Simulation summary

When ZnCd3Ta2N6 (C2/m) is calculated with DFT (r2SCAN) (remark: doubtful: the cell and its end members may not have kept one structure), the mixing energy relative to Cd$_{2}$TaN$_{3}$ and Zn$_{2}$TaN$_{3}$ in the C2/m structure is 9.438 meV/atom.

We ran hybrid DFT (HSE06) on CdN$_{6}$Ta$_{2}$Zn$_{3}$ (C2) (remark: doubtful: it includes the strain energy of another functional's geometry) and found that its mixing energy relative to Cd$_{2}$TaN$_{3}$ and Zn$_{2}$TaN$_{3}$ in the C2/m structure is -43.95 meV/atom.